DFT results

HSE06 hybrid DFT run on AlB4N5 in I-4, +3% uniaxial strain along [001] finished: mean atomic volume = 6.7 A^3/atom
r2SCAN meta-GGA run on Mg7MnO8 in P4/mmm, No. 123, under uniaxial strain of -1% in the [110] direction finished: net magnetic moment μ = 0.31 μB/atom
r2SCAN meta-GGA run on ZrSnSe2S2 in P-4, No. 81, +2.4% (110) biaxial strain finished: electron effective mass = 0.63 m_0
vdW-DF2 run on Ga3AlPSb3 in Pmm2, No. 25 (remark: doubtful: it includes the strain energy of another functional's geometry) finished: ΔHf = -0.18 eV atom⁻¹
r2SCAN+rVV10 run on La2PtAuGa4Al8 in I4/mmm, No. 139 finished: mean atomic volume = 19.0 A^3/atom
r2SCAN meta-GGA run on SrMgPd4Sn2 in R-3m, No. 166 finished: mean atomic volume = 20.1 A^3/atom
r2SCAN meta-GGA run on BaSr2Ti3O9 in P-3m1, No. 164 finished: ΔHf = -3.48 eV atom⁻¹
EAM (force field) run on Co2PtNi in P4/mmm, No. 123, -1.6% (001) biaxial strain finished: strain energy = 3.087 meV per atom, average in-plane normal stress (+ tensile, − compressive) = -2.770 GPa
r2SCAN meta-GGA run on Sc2Ge2O7 in Fd-3m, No. 227 finished: mean atomic volume = 10.1 A^3/atom
PET-OMat-S (machine-learned potential) run on TiSn2Se6, two-dimensional crystal, under an in-plane biaxial strain of +1% finished: strain energy = 1.736 meV per atom, average in-plane stress σ2D (+ tensile, − compressive) = 0.652 N/m
r2SCAN meta-GGA run on Y3Ru2Al in P4/mmm finished: elastic stiffness constant C33 = 128.3 GPa, elastic stiffness constant C44 = 44.87 GPa, Poisson's ratio νH in the Hill approximation = 0.288, polycrystalline longitudinal elastic wave velocity vl = 4.885 km s⁻¹, polycrystalline shear wave velocity = 2.666 km s⁻¹, Debye temperature from elastic constants = 320.9 K
SevenNet-0+D3(BJ) (machine-learned potential) run on ZnCdSbN3 in Cm, No. 8 finished: mean atomic volume = 14.5 A^3/atom